Simulation summary

According to ωB97M-V//ωB97X-D3(BJ), the gas-phase DI channel e⁻ + NHCl → 2e⁻ + NH⁺ + Cl (remark: not checked against measurements; a ground state's spin is unsure) has a thermochemical threshold at 0 K of 16.13 eV. At the transition-state theory on rev-vdW-DF2//r2SCAN+rVV10 level, the reaction O-H* + HfCp(NMe2)3 → O-Hf(C5H5)(NMe2)2* + HNMe2 (HfCp(NMe2)3 = (cyclopentadienyl)tris(dimethylamido)hafnium) at a full inhibitor layer of trimethoxy(propyl)silane (bound by Si(nPr)(OMe)3 + H* → SiC5H13O2* + CH4O; 2.5 per nm²), less one molecule per cell, on amorphous HfO2 with 6.7 OH per nm² (1.19 nm² cell, gas at 10 Pa) (remark: not checked against measurements; one patch of a glass that a learned potential made; with estimated vibrations) shows an Arrhenius activation energy of the reaction from the adsorbed state at 250 °C of 1.60 eV, a log10 of the rate constant from the adsorbed state in s⁻¹ at 250 °C of -5.5, a lg(k_rev/s⁻¹), T = 250 °C of 9.6 and a log10 of the reaction probability at 250 °C of -16.7. At the scalar-relativistic r2SCAN level, the Be–Cs pair (neutral atoms, isolated) (lowest electronic state found, interaction energy divided by the bare nuclear Coulomb repulsion) (remark: not checked against measurements) shows an interatomic screening function at 0.125 Å separation of 0.395, an interatomic screening function at 0.15 Å separation of 0.346, an interatomic screening function at 0.2 Å separation of 0.271, an interatomic screening function at 0.25 Å separation of 0.213, an interatomic screening function at 0.3 Å separation of 0.169 and an interatomic screening function at 0.35 Å separation of 0.137. According to rev-vdW-DF2, the bond-breaking step that turns adsorbed AlH3Cl into adsorbed AlH3 plus chlorine adatom on Al/Sc-terminated Al3Sc(111) (remark: this method puts whole depositions too far uphill) has a ΔrE for separately adsorbed species of -0.41 eV. According to r2SCAN-D4/SMD//B3LYP-D4, the aqueous cleavage of the Si-Si bond of SiHF-Si on an edge of a ten-atom cage cut from silicon and capped with H, as on a (100) face (a cluster model of silicon) by OH⁻ (3 further explicit waters, etchant at 1 mol/L, associative path) (remark: this method missed its lab check; in ωB97M-V/SMD it lies below a neighboring minimum, so is no barrier from that side) has a Gibbs free energy of the first transition state (Si-O bond formation and 2 H transfers) relative to the separated reactants at 25 °C of 34.3 kJ mol⁻¹. According to PBEsol ΔSCF on r2SCAN+rVV10 geometries, a B atom (bonded to 3 C, and to 2 Ru of the surface) of intact adsorbed BMe3 on RuAl(110) (clean surface) (surface concentration Γ = 1.00 nm⁻²) (remark: not checked against measurements) has a core-level B 1s binding-energy shift (relative to B bonded to 3 C in gaseous BMe3, after adding the adsorbate-free surface's work function) of -2.52 eV. At the PBEsol on r2SCAN+rVV10 geometries level, perovskite BaZrO3 ((001) film at +1% biaxial strain, space group Fmmm, pseudocubic axes a ≤ b) (remark: this method missed its lab check; its symmetry isn't settled) shows an a-axis high-frequency permittivity ε∞ of 4.94, a clamped-ion permittivity along the b axis of 4.93 and a c-axis electronic dielectric constant of 4.95. According to r²SCAN, Ti_Ga–O_i in β-gallium(III) oxide (charge-state-specific ground-state geometry) (remark: not checked against measurements) has a minimum principal component of the elastic dipole tensor, charge state +1, Fermi level at the valence band maximum (positive for expansion) of 6.6 eV, a middle eigenvalue of the elastic dipole tensor, charge state +1, EF at the valence band maximum (positive for lattice expansion) of 9.3 eV and a highest elastic dipole principal value for the defect with charge +1, Fermi level at the top of the valence band (expansion positive) of 12.1 eV. At the r²SCAN level, F on O's site next to a vacancy of Zr in HfZrO4 (Pc) (an ordered alloy, in its lowest form at each charge) (remark: not checked against measurements) shows a relaxation volume in charge state -1 with the Fermi level at the valence band maximum of 4.3 Å³, a relaxation volume in charge state -1 with the Fermi level at the conduction band minimum of 2.3 Å³, a linear strain dependence of the formation energy under in-plane biaxial tension on (001), defect charge -1, Fermi level pinned at the valence band edge of 31 meV/% and a formation energy change per unit tensile strain under [100] uniaxial stress, q = -1, EF at the valence band maximum of 81 meV/%. At the one-shot HSE06 on r2SCAN+rVV10 orbitals and geometries level, an isolated Al2O3(001) slab of 6 cation layers built from the θ phase (C2/m) (indexed with a = 11.8 Å, b = 2.9 Å, c = 5.6 Å, (2×1) slab, each surface with 5 adsorbed H2O per 34 Å²) (remark: this method missed its lab check; some molecules are loosely bound and turn easily; sensitive to the arrangement of H; the k-mesh can miss a band edge) shows an IE from the bulk valence band edge (two-face mean) of 7.28 eV. At the r2SCAN+rVV10 level, atomic N adsorbed on bare β-Mo2N(001) (at an adsorbate coverage of 0.69 per square nanometre) (remark: the surface is metastable, as it has a lower form) shows a surface preparation energy (distortion to the adsorption geometry) of 0.65 eV, an adsorbate-surface interaction energy E_int at the adsorbed geometry of -6.61 eV, a non-local dispersion part of the adsorption energy of -0.13 eV, a change in zero-point vibrational energy on adsorption of 0.07 eV and a maximum harmonic frequency of the adsorbate of 437 cm^-1. At the ωB97M-V//ωB97X-D3(BJ) level, the appearance of F⁺ from gaseous SiF3(NiPr2) under electron impact (co-products: SiF2(NiPr2) + 2 e⁻) (remark: not checked against measurements) shows a thermochemical threshold at 0 K of 24.47 eV. At the ωB97X-D3(BJ) level, the reactant complex of the gas-phase reaction MoO2Br2 + cyclo[NHSiH2NHSiH2] → MoO2(cyclo[NSiH2NHSiH2])Br + HBr (singlet; second reactant: a molecular model of a silazane ring of two Si; surface modeled: silicon nitride) (remark: a structure keeps a stray imaginary mode) shows a ΔS(298 K, 1 bar) relative to separated reactants of -175.9 J/(mol K). At the transition-state theory on optB88-vdW//r2SCAN+rVV10 level, aniline adsorbed on Cu (110), bare (supercell area of 1.08 nm²) (remark: not checked against measurements) shows an Ea(molecular desorption, 250 °C) in the Arrhenius rate law of 1.15 eV, a log10 k_des (k_des in s⁻¹) for desorption of the intact molecule at 150 °C of 4.2, a log10 k_des (k_des in s⁻¹) for desorption of the intact molecule at 250 °C of 6.9, a log10 k_des (k_des in s⁻¹) for desorption of the intact molecule at 350 °C of 8.7 and a log10 k_des (k_des in s⁻¹) for desorption of the intact molecule at 450 °C of 9.9. At the r2SCAN on r2SCAN+rVV10 geometries level, an F atom (bonded to Ta; F-Ta 1.87 Å) of intact adsorbed TaF5 on bare (0001)-oriented ruthenium surface (surface concentration Γ = 0.99 nm⁻²) shows a Bader atomic charge q(F) in the electronic ground state of -0.65 e, a Q_Bader of F (final state, incl. core-hole charge) of 0.02 e and a change in adsorbate Bader electron population from the ground state to the core-hole state (overestimates electron transfer) of 0.61. At the r²SCAN level, off-center Cl on Al's site in vanadium trialuminide (I4/mmm) (4d Wyckoff site of Al, TiAl3 structure type, Pearson symbol tI8) (remark: not checked against measurements; it's magnetic in only some functionals) shows a formation energy above that of the most favorable Cl site, at the Al-rich extreme where the formation energy of a native defect falls to zero of 2.55 eV, a formation energy above that of the most favorable Cl site, at the V-rich extreme where the formation energy of a native defect falls to zero of 0.20 eV and a formation energy relative to the most stable Cl site, at the midpoint of the chemical potential range of 0.95 eV. According to r²SCAN, cleavage on the (0001) plane of titanium (P63/mmc) (cleaved between atomic layers spaced 2.32 Å apart) (remark: in r2SCAN the structure is unstable, or nearly so, even before it's strained) has a surface broken bond density Db of 40.2 per nm² and a longitudinal elastic constant normal to the plane of 198 GPa. According to ωB97M-V//ωB97X-D3(BJ), gaseous TiCl3(NHtBu) (name: (tert-butylamido)trichlorotitanium) has a Ti 3d AO contribution to the excess-electron MO (optimized anion) of 78 %, a Cl 3p AO contribution to the excess-electron MO (optimized anion) of 12 %, a weight of the relaxed anion's excess-electron orbital outside the span of the occupied free-atom shells of 8 % and an excess-electron orbital RMS radius (optimised anion) of 1.3 Å. According to r²SCAN, interstitial O in amorphous Ga-Zn oxide (Ga:Zn = 2:1) (at a site where it rests at charge 0 as a peroxide ion, with O bonded to Ga at 1.89 Å, Zn at 2.22 Å, and O bonded to Ga at 1.86 Å, Zn at 2.05 Å) (remark: a learned potential made the glass; not checked against measurements, and a related check on crystals missed; one site in one model) has a (0/2-) charge transition level above the VBM of 0.64 eV. According to ωB97M-V//r2SCAN+rVV10 with a CCSD(T) cluster correction, the reaction Cl* + H* → HCl(g) (recombinative desorption) at the two atoms of one dimer (Si-Cl and Si-H) on otherwise H-covered Si0.75Ge0.25(001)-2×1, strained to the lattice of Si (−1.0%) (2.36 nm² cell) (remark: r2SCAN+rVV10 missed its lab check on barriers; one random arrangement of the alloy; the saddle may be that of another motion) has an activation energy Ea of 2.81 eV, a reverse barrier height with respect to the products in their adsorbed state of 0.01 eV and an overall activation energy, largest rise from any state to a later one, with desorption included of 3.02 eV. At the r2SCAN-D4//ωB97X-D3(BJ) level, the gas-phase dissociation Cu(acac)(SMe2) → Cu(acac) + Me2S (acac: acetylacetonato) (remark: not checked against measurements) shows a bond strength (BDE, 0 K) of 1.57 eV. According to transition-state theory on rev-vdW-DF2//r2SCAN+rVV10, the reaction HfCpCl3 → Hf(C5H5)Cl2* + Cl* (HfCpCl3 = trichloro(cyclopentadienyl)hafnium) on bare TiN(100) (1.16 nm² cell, gas at 10 Pa) (remark: this method missed its lab check on sticking probabilities) has an Arrhenius activation energy of the reaction from the adsorbed state at 250 °C of 0.49 eV, a log10 of the rate constant from the adsorbed state in s⁻¹ at 250 °C of 8.2, a lg(k_rev/s⁻¹), T = 250 °C of 8.8 and a log10(r_fwd / s⁻¹) per site at 250 °C, reverse reaction neglected of 4.1. According to rev-vdW-DF2, one gallium atom incorporated on the aluminum sublattice in the outermost plane of the aluminum-terminated (110) face of Al3Ti (remark: this method missed its lab check on pure metals) has a substitution energy E_sub with GaH3 gas minus 3/2 H2 as the Ga reservoir and solid Al as the Al reservoir of -1.72 eV and an energy of segregation from the corresponding site 5.4 Å deep to this site (negative if favorable) of -0.24 eV. According to r2SCAN+rVV10, the tetragonal (P42/nmc) phase of Hf0.5Zr0.5O2 doped with Lu on 6.25% of cation sites, with 1.56% of the O sites vacant for charge compensation (polar-phase (111) in-plane lattice, ε∥ = -2%, this phase in its lowest-energy epitaxial orientation, single quasirandom Hf15Zr15Lu2O63 supercell) (remark: the tetragonal cell is distorted, and is tetragonal only on average) has a mass per unit volume of 8.408 g/cc and an effective frequency of the polar phonons of 245 cm^-1.